formula	space group	system	method	remark	result
α-aluminum oxide	-	pair made of a F substitutional on O and a Hf substitutional on Al (FO–HfAl), charge -1, spin 1/2, about C1 symmetry, nucleus: Hf with 5 O at 2.05 to 2.37 Å and 1 F at 2.11 Å, part of the defect and with the most spin	DD-PBE0 on HSE06 geometries	hardly checked against measurements for such a metal; the orbital term is left out, and may be large; the isotropic part lacks core polarization	isotropic component of the ¹⁷⁷Hf hyperfine tensor 12.5 MHz; ¹⁷⁷Hf anisotropic hyperfine parameter b (A∥ = a + 2b) -17.7 MHz
the reaction WO(C2H5)F3* + H* → WOF3* + C2H6* on W(110)	-	-	r2SCAN+rVV10//rev-vdW-DF2	this method puts whole depositions too far uphill	energy of reaction with all species adsorbed separately 0.06 eV
pristine (0001) facet of β-phase Si₃N₄	-	C atom (in C10H29N5Ta; bonded to 2 H and N, and to Si of the surface) of reacted Ta(NMe2)5 (split into C8H23N4Ta (on N and Si), H (on N) and C2H6N (on Si)), areal coverage of 0.67 per square nanometer	HSE06 ΔSCF on r2SCAN+rVV10 geometries	not checked against measurements; the surface is metastable, as it has a lower form; other products may be lower	C 1s CLS relative to the C bound to 3 H and N in gas-phase PDMAT -0.39 eV
amorphous In-Ga-Zn-O (In:Ga:Zn = 1:3:6)	-	Ga atom (bonded to 5 O at 1.83 to 2.20 Å), pristine, quenched model 5	r2SCAN with semicore states	such values missed their lab check; a learned potential made the glass	⁷¹Ga QCC (C_Q) 29.7 MHz
MgZn3Se4	P-43m	Ge on Zn's site, an ordered alloy	r2SCAN with HSE06 band edges	the host's gap may be too narrow	ε(+2/+1) − Ev 1.05 eV; Ec − ε(+2/+1) 1.59 eV; ε(+1/0) − Ev 1.35 eV; Ec − ε(+1/0) 1.29 eV
bare Rh(111) surface	-	band of the Si-H stretch of SiH bonded to three Rh (one mode per cell) at the reacting site after the step SiH2Cl* → SiH2* + Cl* (earlier: SiH2Cl2 dissociates at its bond to Cl), lateral cell size 1.0 nm²	rev-vdW-DF2	such values missed their lab check in r2SCAN+rVV10; the product may have lower forms	harmonic frequency 2086 cm-1
clean GaN(10-10) surface	-	ordered monolayer of the thiol C6HF5S (R-SH → RS* + H*, R = pentafluorophenyl, H* on a surface anion), molecular coverage 2.43 nm⁻², 2 per periodic cell	r2SCAN+rVV10 on rev-vdW-DF2 geometries	this kind of calculation missed its lab check; such changes were mostly too negative	WF shift vs. uncoated substrate (flat-band vacuum-level step) 0.45 eV
amorphous Al2O3 on amorphous InGaZnO4	-	Ga atom (bonded to 3 O at 1.78 to 1.89 Å and 1 N at 1.96 Å; bonded to the added N; 4.2 Å into the amorphous InGaZnO4 from the interface) at an O vacancy with added N (charge +4; spin moment 1 μB; 3.4 Å into the amorphous InGaZnO4 from the interface) in a stack	r2SCAN ΔSCF on HSE06 geometries	atoms' shifts narrowly missed their lab check; one small model of the interface; the mean of any spin-split line; includes a wider rearrangement of the stack; an unsure alignment; atoms move off their sites; the defect has rebonded away from its first site	Ga 2p binding energy shift with respect to the same atom without the defect 0.65 eV
chlorine interstitial (Cl_i) in amorphous In-Zn oxide with In:Zn = 1:1	-	averaged over sites, Fermi level at EC, chemical potential from ½Cl₂	HSE06	a learned potential made the glass; not checked against measurements	E_form, charge state -1 -0.38 eV
V_O in a-In-Ga-Zn-O (In:Ga:Zn = 3:2:1)	-	174-atom supercell, sample 6, EF at the CBM, referenced to ½O₂	HSE06	a learned potential made the glass; not checked against measurements	site-minimum formation energy, charge +2 1.59 eV
monoclinic hafnia	-	pair made of a C substitutional on O and a Sn substitutional on Hf (CO–SnHf), O site type: 4 × Hf at mean 2.20 Å, spin polarization 1 μB at q = -1 and 0 μB at q = -2	DD-r2SCAN	one charge is never the lowest (negative U); such values missed their lab check	photoluminescence linewidth at 0 K for recombination of a conduction-band electron with the defect in charge state -1 0.51 eV
bare Ru(0001) surface	-	band of the antisymmetric Ru-C stretch of CH2 bonded to three Ru (the lower in wavenumber of 2 such; one mode per cell) at the reacting site after the step Me* → CH2* + H* (earlier: Me is adsorbed alone), lateral cell size 1.0 nm²	r2SCAN+rVV10	not checked against measurements; the product may have lower forms	out-of-plane IR intensity per cell 0.2 km/mol
amorphous In-Ga-O with In:Ga = 1:2	-	In atom (neighbours O at 2.09, 2.10, 2.13, 2.30 and 2.38 Å; H at 1.81 Å; nearest metal Ga at 3.00 Å; 1.81 Å from the defect) at interstitial H (charge -1; as H on metal; nearest metals In at 1.8 Å, Ga at 1.9 Å, Ga at 2.6 Å, In at 2.7 Å and Ga at 3.2 Å)	HSE06 on r2SCAN geometries	such values missed their lab check, which had only other elements; a learned potential made the glass; usually not the lowest form at this charge	C_Q(¹¹⁵In) -296 MHz; electric field gradient asymmetry parameter 0.34
nickel monoaluminide (NiAl)	Pm-3m, #221	Ru_Ni–O_Ni pair (with O off-center), CsCl-type structure, 108-site supercell, pair separation 4.04 Å, lattice-site separation 2.86 Å, no shared host neighbors, O coordinated by 4 Al and 1 Ni	r²SCAN	-	minimum O-Al distance 1.98 angstrom; off-centre shift of oxygen relative to its lattice site 1.15 angstrom
the reaction CHCHNH2* → CHCHNH* + H* on Ni/Si-terminated NiSi(010) (axes b < a < c)	-	-	harmonic transition-state theory on r2SCAN+rVV10//rev-vdW-DF2	the same calculation in rev-vdW-DF2 missed its lab check on barriers	log10 of the forward rate coefficient in s⁻¹ at 200 °C 8.1; log10 of the forward rate coefficient in s⁻¹ at 300 °C 9.1; log10 of the forward rate coefficient in s⁻¹ at 400 °C 9.9; log10 of the site-normalized backward rate constant in s⁻¹ at unit coverages, 300 °C 2.4
Al₃Ni₂	P-3m1, #164	Nb substitutional on Ni (NbNi)	r²SCAN	-	μ(Nb) 0 Bohr magnetons; V_rel 16.0 Å^3; minimum Nb-Al distance 2.54 angstrom; minimum Nb-Ni distance 2.66 angstrom
single Pt adatom on the Nb(100) surface	-	-	PBEsol	the same calculation in r2SCAN+rVV10 missed its lab check on barriers	ΔE_hop, easy direction 1.355 eV; activation energy for adatom exchange with a surface atom 1.221 eV
bare TiN(100)	-	ordered monolayer of the amine C10H6F17N (R-NH2 → RNH2*, R = 1H,1H,2H,2H-perfluorodecyl), 2.8 molecules per nm², 1 per cell	rev-vdW-DF2	not checked against measurements	SAM formation energy per molecule vs the unfunctionalized surface and gas-phase precursor (negative if exothermic) -1.55 eV; ΔE_rxn per unit area (vs uncoated surface + gas, negative if exothermic) -4.3 eV/nm²; substrate work function before coating 3.20 eV
surface reaction C₂H₄* → CH₂CH* + H* over θ-CuAl₂(101) (Al/Cu termination)	-	-	harmonic transition-state theory on optB88-vdW//rev-vdW-DF2	the same calculation in rev-vdW-DF2 missed its lab check on barriers	log10 of the forward rate coefficient in s⁻¹ at 200 °C 0.8; log10 of the forward rate coefficient in s⁻¹ at 300 °C 2.9; log10 of the forward rate coefficient in s⁻¹ at 400 °C 4.4; log10 of the site-normalized backward rate constant in s⁻¹ at unit coverages, 300 °C 2.3; log10 of the reaction probability per gas-surface collision at 300 °C -8.9
a single In adatom at a close-packed step of Au(100)	-	-	transition-state theory on RPBE with r2SCAN+rVV10's prefactor	the same calculation in r2SCAN+rVV10 missed its lab check on barriers; the prefactor is assumed, and may be tenfold off	exchange rate per path for step descent at 25 °C 2.8e+06 s⁻¹; exchange rate per path for step descent at 100 °C 4.5e+07 s⁻¹; exchange rate per path for step descent at 250 °C 1.1e+09 s⁻¹; exchange rate per path for step descent at 400 °C 6.3e+09 s⁻¹
O_i defect in amorphous In-Ga-Zn oxide, cation ratio In:Ga:Zn = 2:1:1	-	averaged over sites	HISS + transition-state theory with r2SCAN prefactors	a learned potential made the glass; not checked against measurements; it may sooner change its charge at most sites; a lower hop is often missed; leaves out hops that are too fast for the theory, which lowers the mean	log10(rate/s⁻¹) of the lowest-barrier onward hop of the spare oxide ion, q = -2, T = 400 °C 5.5
amorphous Ga-Zn oxide (Ga:Zn = 2:1)	-	Zn atom (bonded to 4 O; 3.29 Å from the defect) at interstitial H (charge -1; as a hydroxyl; nearest metals Zn at 2.2 Å, Zn at 2.5 Å, Ga at 2.5 Å, Ga at 2.7 Å and Ga at 2.7 Å)	r²SCAN	not checked against measurements; a learned potential made the glass; the structure isn't a minimum in HSE06; metals trap two of the electrons; includes a lasting rearrangement of the glass; without the cell's charged background, about 0.2 eV higher per unit of positive charge; with the core hole its sign may differ	initial-state zinc 1s core-electron binding energy minus its mean value in the film without defects 0.37 eV; defect-induced initial-state shift in the Zn 1s binding energy of the same atom -0.01 eV
ditantalum nitride (Ta₂N)	P-31m, #162	Ge substitutional on Ta (GeTa), chemical-potential range limited by precipitation of the pure elements or by vacancies forming spontaneously, without other compounds as competing phases	RPBE on r2SCAN geometries	not checked against measurements	solution energy of Ge under Ta-rich conditions, relative to bulk Ge 3.11 eV; solution energy of Ge under N-rich conditions, relative to bulk Ge 1.94 eV
otherwise H-passivated 4H-SiC (000-1) surface	-	reaction F* + H* → HF(g) (recombinative desorption) at two neighbouring top atoms (C-F and C-H), periodic cell with a 0.98 nm² cross section	RPBE//r2SCAN+rVV10	not checked against measurements	ΔE_rxn (to separated products) 2.49 eV; reaction energy to the adsorbed products, before desorption 2.25 eV; desorption energy E_des of the gaseous product 0.24 eV